Computed values

Formula & Symmetry & Theory & Energy of mixing from NaSr2AcTe4 and NaSr2AcSe4 in the P2/m structure [meV/atom] \\
\hline
NaSr$_{2}$AcTeSe$_{3}$ & Pm & DFT-LDA & 1.816 \\